Calculations on BaRuF5 in #19 (gap: HSE06, wavelength: 589, thickness: 500) with r²SCAN with independent particles and HSE06's gap, at long wavelengths yield an independent-particle refractive index in the long-wavelength limit of 1.71 and a Δn(ω→0) in the IPA of 0.063.
Calculations on La2FeSn4 in #38 with r²SCAN yield a calculated density of 7.08 g/cm³, an E_compound − E_competing phases of 47 meV atom⁻¹, an atomisation energy per atom of 4.23 eV per atom and an electronic DOS g(E_F) of 0.44 per eV per atom.
Calculations on MoMn (110) in #227 with r²SCAN yield a γ_surf of 2.40 J m-2.
With r²SCAN+rVV10, we obtain for Pb2Au4O8(O2) in #13 a calculated E_g^dir of 0.70 eV.
With r²SCAN+U, we obtain for Fe2W2O9 in #15 a maximum local magnetic moment of 3.82 μ_B, a magnetisation μ_0M of 0.00 T and a ferromagnetic stabilization energy relative to the lowest competing magnetic order of -224 meV per magnetic atom.
With r²SCAN, we obtain for ScMnAl8 in #38 a calculated density of 3.26 g/cm³, an E_compound − E_competing phases of 67 meV atom⁻¹, an atomisation energy per atom of 3.82 eV per atom and an electronic DOS g(E_F) of 0.42 per eV per atom.
With r²SCAN+U, we obtain for Al2RuVO6 in #146 a ΔE_f of -2.49 eV per atom.
Calculations on ZrNbO4 in #109 with r²SCAN yield an E_compound − E_competing phases of 95 meV atom⁻¹ and an electronic DOS g(E_F) of 0.35 per eV per atom.
Calculations on Ni2P2O7 in #43 with r²SCAN+U yield a ΔE_f of -2.07 eV per atom.
Calculations on V3Zn2N in #213 with r²SCAN yield a ΔE_f of -0.65 eV per atom.
Calculations on YScO3 in #161 with r²SCAN yield a modulus of rigidity (G) of 78 GPa and a Young's modulus (Y) of 200 GPa.
Calculations on Sr2NiGa5Si in #38 with r²SCAN yield a volume per atom of 20.0 Å³ per atom.